Calculated properties

GGA-PBEsol predicts that MoSi2-type Ti2Pd (I4/mmm) has a density of states within about 0.4 eV of the Fermi energy of 0.759 states/eV per atom.
r²SCAN predicts that a substitutional platinum impurity at the silver site (Pt_Ag) in MgAg2In (Fm-3m) (1 out of 16) (remark: doubtful) has a density of states within about 0.4 eV of the Fermi energy of 0.220 states/eV per atom.
HSE gives a substitutional gold impurity at the germanium site (Au_Ge) in Y5Ge3 (P6_3/mcm) (1 out of 12) a density of states within about 0.4 eV of the Fermi energy of 0.474 states/eV per atom.
r2SCAN+D3(BJ) predicts that Ga substituting for Nb (site 3 of 3) in BaNb7O9 (P4/mmm) (1 in 14) has a density of states within about 0.4 eV of the Fermi energy of 0.230 states/eV per atom.
GGA-PBEsol predicts that TiBi2 (Fddd) has a density of states within about 0.4 eV of the Fermi energy of 0.593 states/eV per atom, a G_VRH of 42.67 GPa, a modulus of elasticity (Hill average) of 109.1 GPa, a Poisson's ratio ν_H in the Hill approximation of 0.279, a longitudinal wave velocity of the polycrystalline aggregate of 3.563 km/s and a transverse wave speed c_T in a polycrystalline solid of 1.973 km/s.
GGA-PBEsol predicts that a substitutional nickel impurity at the platinum site (Ni_Pt) in CoPtGe4 (R-3m) (1 out of 4) has a density of states within about 0.4 eV of the Fermi energy of 0.344 states/eV per atom.
r2SCAN+D3(BJ) gives a substitutional palladium impurity at the gallium site (Pd_Ga) in hexagonal gallium(II) telluride (P6_3/mmc) (1 out of 16) a density of states within about 0.4 eV of the Fermi energy of 0.146 states/eV per atom.
r2SCAN-L gives Ni substituting for Zr in Zr3O (P6322) (1 in 18) a density of states within about 0.4 eV of the Fermi energy of 0.705 states/eV per atom.
MS-PBEl predicts that Zr3TiMoC5 (Cm) has a density of states within about 0.4 eV of the Fermi energy of 0.230 states/eV per atom.
r2SCAN+rVV10 gives a substitutional silver impurity at the rhodium site (Ag_Rh) in Hf2RuRh (Fm-3m) (1 out of 8) a density of states within about 0.4 eV of the Fermi energy of 0.658 states/eV per atom.
HSE06+D3(BJ) gives ordered Ta0.75Nb0.25Se2 (P-3m1) a density of states within about 0.4 eV of the Fermi energy of 0.398 states/eV per atom and an enthalpy of mixing ΔH_mix from the P-3m1 end members TaSe2 and NbSe2 of -1.335 meV per atom.
MS-PBEl gives WMoGeSi3 (P4/mmm) a density of states within about 0.4 eV of the Fermi energy of 0.136 states/eV per atom.
MGGAC gives MnFe5 (P6/mmm) a density of states within about 0.4 eV of the Fermi energy of 1.421 states/eV per atom.
HSE12 gives AgSnSiSe4 (C2) a density of states within about 0.4 eV of the Fermi energy of 0.348 states/eV per atom.
HSE03 predicts that a neutral N interstitial in Sc3TiN4 (Cmmm) (32-atom cell) has a density of states within about 0.4 eV of the Fermi energy of 0.160 states/eV per atom.
GGA-PBEsol gives MnPd11 (Immm) (remark: not the ground state) a density of states within about 0.4 eV of the Fermi energy of 1.445 states/eV per atom, a spin polarization near E_F of 8.93 % and a highest spin moment of any atom of 3.881 μ_B.